Computed values

Task: estimate the r2SCAN + Landauer transport result for Ag at the Σ3 (112)[1-10] CTB in BCC W (sitting substitutionally on W positions, solute excess counted as 8.13 solute atoms per nm²) (remark: this method missed its lab check on pure metals' clean boundaries; the solute changed the boundary's structure; may not be converged).
Answer: solute contribution to the specific grain boundary resistance 0.488 fΩ m², resistance-area product 1.48 fΩ m², average electron reflection coefficient 55.4 % and Landauer conductance per unit cross-sectional area 0.3735 ×10¹⁵ S/m²